HSE06 gives N on O's site next to a vacancy of O in ZrSiO4 (I41/amd) (charge 0, spin 1/2, about Cs symmetry) (remark: this charge is never the stable one) a net spin on all the N atoms of 0.11 electrons, a net spin on all the O atoms of 0.24 electrons, a net spin on all the Si atoms of 0.46 electrons and a net spin on all the Zr atoms of 0.20 electrons.